According to HSE, a random alloy of AgGa0.233Rh0.767O2 (R-3m) has a calculated band gap with SOC of 2.49 eV, a calculated direct band gap of 2.87 eV and a calculated bowing parameter b of the energy gap of 0.66 eV.
According to r²SCAN, fcc samarium(110) surface (Sm-terminated, with Sm beneath) has an electron work function of 2.96 eV. Measurements on Sm (rhombohedral, R-3m) find a work function of 2.7 eV.
At the r2SCAN+rVV10 level, cotunnite-type lead(II) bromide(001) surface (Pnma, #62) (Br-terminated, with Pb beneath, from the bulk band edges) shows an ionisation energy of 6.66 eV.
According to r2SCAN+rVV10 with HSE06 band edges, a F atom occupying a S lattice site in stibnite antimony sulfide (Wyckoff position 4c at (0.38, 0.25, 0.56)) (remark: further charges may be stable) has a ZPL (h⁺ capture at q = -1) of 1.26 eV, a reorganization energy for hole capture by the q = -1 defect of 0.73 eV, a mean phonon energy of the q → q + 1 hole-capture transition with q = -1 of 14 meV, a lower limit of the Huang-Rhys parameter for hole capture at q = -1 of 53.9, a ΔE<sub>b</sub> (classical, nonradiative hole capture, q = -1) of 0.09 eV and a vertical emission energy for radiative hole capture by the -1 state of 0.53 eV.
According to r²SCAN, a single cobalt impurity atom in trigonal Al<sub>4</sub>HfC<sub>4</sub> (P-3m1, #164) (remark: it replaces Al; with a chemical potential of -0.39 eV for the replaced atom) has an impurity solution energy relative to its pure element of 1.91 eV.
According to PBE0, a native O interstitial next to a Cl atom occupying an O lattice site in baddeleyite (zirconium dioxide) has a pair binding energy for Cl<sub>O</sub><sup>+1</sup> + O<sub>i</sub><sup>0</sup> -> (Cl<sub>O</sub>–O<sub>i</sub>)<sup>+1</sup> (positive = bound) of 0.26 eV, a pair binding energy for Cl<sub>O</sub><sup>+1</sup> + O<sub>i</sub><sup>-2</sup> -> (Cl<sub>O</sub>–O<sub>i</sub>)<sup>-1</sup> (positive = bound) of 0.98 eV and a pair binding energy for Cl<sub>O</sub><sup>0</sup> + O<sub>i</sub><sup>-2</sup> -> (Cl<sub>O</sub>–O<sub>i</sub>)<sup>-2</sup> (positive = bound) of 0.74 eV.
At the r²SCAN level, monoclinic WYN<sub>3</sub>(10-1) surface (P2<sub>1</sub>/m, #11) (N-terminated, with Y beneath) shows an energy of filled surface states above the top of the valence band of 0.15 eV and a half the trace of the surface stress tensor (tensile positive) of -0.8 N/m.
According to r2SCAN+rVV10, tetragonal SnCdSb<sub>2</sub>(110) surface (I-42d, #122) (SnCdSb2-terminated, with SnCdSb2 beneath) has an outward shift δz of outer Cd atoms with respect to mid-slab of -0.58 Å and an outward shift δz of outer Sn atoms with respect to mid-slab of -0.56 Å.